First-principles data

a-InGaO (In:Ga = 1:2), Ga atom (bonded to 5 O at 1.87 to 2.03 Å), defect-free, quenched sample 7 by DFT-r2SCAN (remark: such values missed their lab check; a learned potential made the glass) -> ⁷¹Ga NMR quadrupolar coupling parameter C_Q 11.5 MHz, quadrupolar asymmetry 0.83
amorphous In-Ga oxide (In:Ga = 1:1), Ga atom (bonded to 4 O; 3.96 Å from the defect) at an O vacancy (charge +2; the missing O was bonded to 1 In and 2 Ga; nearest metals Ga at 2.1 Å, In at 2.3 Å, Ga at 2.4 Å, Ga at 3.0 Å and In at 3.5 Å) by LAK on r2SCAN geometries (remark: such values missed their lab check; a learned potential made the glass) -> ⁷¹Ga NMR quadrupolar coupling parameter C_Q -17.0 MHz
Ga2O3 (amorphous), Ga atom (bonded to 4 O; 2.39 Å from the defect) at interstitial H (charge -1; as a hydroxyl; nearest metals Ga at 2.4 Å, Ga at 2.4 Å, Ga at 2.6 Å, Ga at 2.6 Å and Ga at 2.6 Å) by LAK on r2SCAN geometries (remark: such values missed their lab check; a learned potential made the glass; metals trap two of the electrons; includes a lasting rearrangement of the glass) -> ⁷¹Ga NMR quadrupolar coupling parameter C_Q -23.7 MHz
a-InGaO (In:Ga = 3:1), Ga atom (bonded to 4 O; 3.96 Å from the defect) at interstitial H (charge +1; as a hydroxyl; nearest metals In at 2.4 Å, In at 2.6 Å, In at 2.6 Å, In at 2.8 Å and In at 2.9 Å) by LAK on r2SCAN geometries (remark: such values missed their lab check; a learned potential made the glass) -> ⁷¹Ga NMR quadrupolar coupling parameter C_Q -22.5 MHz
a-GaZnO (Ga:Zn = 1:5), Ga atom (with a share of the trapped electrons; neighbours O at 1.91, 1.93 and 2.00 Å; nearest metal Zn at 2.60 Å; 1.48 Å from the defect) at an O vacancy (charge 0; the missing O was bonded to 1 Ga and 2 Zn; nearest metals Ga at 1.5 Å, Zn at 1.5 Å, Zn at 2.2 Å, Zn at 3.2 Å and Zn at 3.6 Å) by LAK on r2SCAN geometries (remark: such values missed their lab check; a learned potential made the glass) -> ⁷¹Ga NMR quadrupolar coupling parameter C_Q -21.9 MHz, quadrupolar asymmetry 0.53
InGaZnO4 (amorphous), Ga atom (bonded to 4 O; 3.42 Å from the defect) at an O vacancy with one H 2.7 Å away (charge -1; as H on metal; the missing O was bonded to 1 In and 3 Zn; the metals nearest to the vacant site are In at 1.4 Å, Zn at 2.2 Å, Zn at 2.4 Å, Zn at 3.0 Å and In at 3.2 Å) by DFT-r2SCAN (remark: such values missed their lab check; a learned potential made the glass; metals trap two of the electrons, and in HSE06 such forms are almost never as stable as charge +1; includes a lasting rearrangement of the glass) -> ⁷¹Ga NMR quadrupolar coupling parameter C_Q 9.5 MHz, quadrupolar asymmetry 0.12
a-GaZnO (Ga:Zn = 1:2), Ga atom (bonded to 4 O; 3.03 Å from the defect) at an O vacancy holding two H (charge +2; as one H on metal and a hydroxyl; the missing O was bonded to 1 Ga and 3 Zn; nearest metals Zn at 1.7 Å, Zn at 2.0 Å, Zn at 2.9 Å, Ga at 3.0 Å and Zn at 3.1 Å) by HSE06 on r2SCAN geometries (remark: such values missed their lab check; a learned potential made the glass; includes a lasting rearrangement of the glass) -> ⁷¹Ga NMR quadrupolar coupling parameter C_Q 17.2 MHz
amorphous In-Ga-Zn oxide (In:Ga:Zn = 1:2:1), Ga atom (neighbours O at 1.88, 1.89, 1.89, 1.92 and 2.24 Å; nearest metal Zn at 2.92 Å; 2.38 Å from the defect) at interstitial H (charge +1; as a hydroxyl; nearest metals Ga at 2.4 Å, Ga at 2.4 Å, Zn at 2.6 Å, Zn at 2.7 Å and In at 2.8 Å) by LAK on r2SCAN geometries (remark: such values missed their lab check; a learned potential made the glass; the sign means little, as η is near 1) -> ⁷¹Ga NMR quadrupolar coupling parameter C_Q 16.5 MHz, quadrupolar asymmetry 0.97
amorphous In-Ga-Zn oxide (In:Ga:Zn = 1:4:1), Ga atom (bonded to 5 O at 1.89 to 2.05 Å), defect-free, quenched sample 7 by DFT-r2SCAN (remark: such values missed their lab check; a learned potential made the glass) -> ⁷¹Ga NMR quadrupolar coupling parameter C_Q 15.9 MHz, quadrupolar asymmetry 0.20
a-GaZnO (Ga:Zn = 1:1), Ga atom (bonded to 4 O; 3.46 Å from the defect) at an O vacancy (charge 0; the missing O was bonded to 2 Ga and 1 Zn; nearest metals Ga at 1.5 Å, Ga at 1.7 Å, Ga at 3.5 Å, Ga at 3.6 Å and Zn at 3.6 Å) by HSE06 on r2SCAN geometries (remark: such values missed their lab check; a learned potential made the glass; includes a lasting rearrangement of the glass) -> ⁷¹Ga NMR quadrupolar coupling parameter C_Q -22.8 MHz
amorphous 1:1:4 indium-gallium-zinc oxide, Ga atom (bonded to 4 O; 3.01 Å from the defect) at interstitial H (charge -1; as H on metal; nearest metals Zn at 1.6 Å, Zn at 1.7 Å, Ga at 3.0 Å, Ga at 3.1 Å and Zn at 3.6 Å) by LAK on r2SCAN geometries (remark: such values missed their lab check; a learned potential made the glass; usually not the lowest form at this charge) -> ⁷¹Ga NMR quadrupolar coupling parameter C_Q -14.9 MHz
a-GaZnO (Ga:Zn = 5:1), Ga atom (bonded to 5 O; to 4 O without the defect; 2.49 Å from the defect) at interstitial H (charge -1; as a hydroxyl; nearest metals Ga at 2.4 Å, Ga at 2.5 Å, Zn at 2.8 Å, Ga at 2.9 Å and Ga at 3.0 Å) by DFT-r2SCAN (remark: such values missed their lab check; a learned potential made the glass; metals trap two of the electrons; includes a lasting rearrangement of the glass) -> ⁷¹Ga NMR quadrupolar coupling parameter C_Q 10.9 MHz, quadrupolar asymmetry 0.34
amorphous 4:1:1 indium-gallium-zinc oxide, Ga atom (neighbours O at 1.82, 1.83, 1.84 and 1.98 Å; nearest metal Ga at 3.11 Å; 2.52 Å from the defect) at interstitial H (charge +1; as a hydroxyl; nearest metals Zn at 2.4 Å, Ga at 2.5 Å, In at 2.6 Å, In at 2.8 Å and In at 2.9 Å) by LAK on r2SCAN geometries (remark: such values missed their lab check; a learned potential made the glass) -> ⁷¹Ga NMR quadrupolar coupling parameter C_Q 27.7 MHz, quadrupolar asymmetry 0.33
amorphous In-Ga oxide (In:Ga = 2:1), Ga atom (bonded to 5 O; 2.93 Å from the defect) at interstitial H (charge +1; as a hydroxyl; nearest metals In at 2.4 Å, In at 2.4 Å, In at 2.7 Å, Ga at 2.7 Å and Ga at 2.9 Å) by DFT-r2SCAN (remark: such values missed their lab check; a learned potential made the glass) -> ⁷¹Ga NMR quadrupolar coupling parameter C_Q -10.6 MHz, quadrupolar asymmetry 0.30
amorphous 2:3:1 indium-gallium-zinc oxide, Ga atom (bonded to 4 O at 1.83 to 1.93 Å), defect-free, quenched sample 3 by DFT-r2SCAN (remark: such values missed their lab check; a learned potential made the glass; the sign means little, as η is near 1) -> ⁷¹Ga NMR quadrupolar coupling parameter C_Q -17.4 MHz, quadrupolar asymmetry 0.99
a-InGaO (In:Ga = 1:5), Ga atom (with a share of the trapped electrons; neighbours O at 1.88, 1.97 and 2.03 Å; nearest metal Ga at 2.52 Å; 1.51 Å from the defect) at an O vacancy with one H 2.2 Å away (charge -1; as H on metal; the missing O was bonded to 3 Ga; the metals nearest to the vacant site are Ga at 1.5 Å, Ga at 1.6 Å, Ga at 2.2 Å, In at 3.2 Å and Ga at 3.4 Å) by LAK on r2SCAN geometries (remark: such values missed their lab check; a learned potential made the glass; metals trap two of the electrons, and in HSE06 such forms are almost never as stable as charge +1) -> ⁷¹Ga NMR quadrupolar coupling parameter C_Q 24.8 MHz, quadrupolar asymmetry 0.71
amorphous 2:1:3 indium-gallium-zinc oxide, Ga atom (bonded to 4 O at 1.80 to 1.89 Å), defect-free, quenched sample 6 by HSE06 on r2SCAN geometries (remark: such values missed their lab check; a learned potential made the glass) -> ⁷¹Ga NMR quadrupolar coupling parameter C_Q 17.6 MHz
amorphous 2:1:2 indium-gallium-zinc oxide, Ga atom (with a share of the trapped electrons; neighbours O at 1.86, 1.89 and 1.94 Å; nearest metal In at 2.69 Å; 1.48 Å from the defect) at an O vacancy with one H 3.2 Å away (charge -1; as H on metal; the missing O was bonded to 1 In, 1 Ga and 2 Zn; the metals nearest to the vacant site are Ga at 1.5 Å, In at 1.9 Å, Zn at 2.2 Å, In at 3.0 Å and In at 3.6 Å) by HSE06 on r2SCAN geometries (remark: such values missed their lab check; a learned potential made the glass; metals trap two of the electrons, and in HSE06 such forms are almost never as stable as charge +1; the sign means little, as η is near 1) -> ⁷¹Ga NMR quadrupolar coupling parameter C_Q -16.1 MHz, quadrupolar asymmetry 0.91
amorphous In-Ga-Zn oxide (In:Ga:Zn = 5:1:3), Ga atom (bonded to 4 O at 1.79 to 1.87 Å), defect-free, quenched sample 5 by HSE06 on r2SCAN geometries (remark: such values missed their lab check; a learned potential made the glass) -> ⁷¹Ga NMR quadrupolar coupling parameter C_Q 8.2 MHz
amorphous 1:3:2 indium-gallium-zinc oxide, Ga atom (bonded to 4 O at 1.81 to 1.90 Å), defect-free, quenched sample 6 by HSE06 on r2SCAN geometries (remark: such values missed their lab check; a learned potential made the glass) -> ⁷¹Ga NMR quadrupolar coupling parameter C_Q 23.4 MHz
amorphous 3:1:1 indium-gallium-zinc oxide, Ga atom (bonded to 5 O; 3.94 Å from the defect) at an O vacancy holding one H (charge -1; as H on metal; the missing O was bonded to 2 In and 2 Zn; nearest metals Zn at 1.9 Å, In at 2.2 Å, In at 2.3 Å, Zn at 2.3 Å and Zn at 3.0 Å) by LAK on r2SCAN geometries (remark: such values missed their lab check; a learned potential made the glass; it may ionize in a larger cell; metals trap two of the electrons, and in HSE06 such forms are almost never as stable as charge +1) -> ⁷¹Ga NMR quadrupolar coupling parameter C_Q 14.1 MHz
a-GaZnO (Ga:Zn = 2:1), Ga atom (bonded to 4 O; 3.34 Å from the defect) at an O vacancy with one H 2.6 Å away (charge -1; as H on metal; the missing O was bonded to 3 Ga; the metals nearest to the vacant site are Ga at 1.4 Å, Ga at 1.6 Å, Ga at 2.2 Å, Ga at 3.4 Å and Zn at 3.4 Å) by DFT-r2SCAN (remark: such values missed their lab check; a learned potential made the glass; metals trap two of the electrons) -> ⁷¹Ga NMR quadrupolar coupling parameter C_Q -24.0 MHz, quadrupolar asymmetry 0.81
amorphous 3:1:2 indium-gallium-zinc oxide, Ga atom (bonded to 4 O; 2.96 Å from the defect) at an O vacancy holding one H (charge -1; as H on metal; the missing O was bonded to 1 In and 2 Zn; nearest metals Zn at 1.8 Å, In at 1.9 Å, Zn at 1.9 Å, In at 3.1 Å and Ga at 3.5 Å) by LAK on r2SCAN geometries (remark: such values missed their lab check; a learned potential made the glass; it may ionize in a larger cell; metals trap two of the electrons, and in HSE06 such forms are almost never as stable as charge +1) -> ⁷¹Ga NMR quadrupolar coupling parameter C_Q 6.1 MHz